Computed values

Within DFT (LDA), FeIrRh3 in Cm (remark: not the ground state; doubtful: it includes the strain energy of another functional's geometry) is found to have a mixing energy relative to FeIr4 and FeRh4 in the I4/m structure of -13.55 meV/atom.